Simulation summary

With r²SCAN+U, we obtain for MgCrP2O7 (C2) (remark: the magnetic order is undecided) a maximum on-site magnetic moment of 3.21 Bohr magnetons, a magnetisation μ_0M of 0.00 T and an energy by which FM order is favored over the best competing order of 0.0 meV per magnetic atom. With r2SCAN meta-GGA, we obtain for La3Os2O10 (C2/m) a maximum on-site magnetic moment of 0.67 Bohr magnetons, a magnetisation μ_0M of 0.00 T and an energy by which FM order is favored over the best competing order of -3 meV per magnetic atom.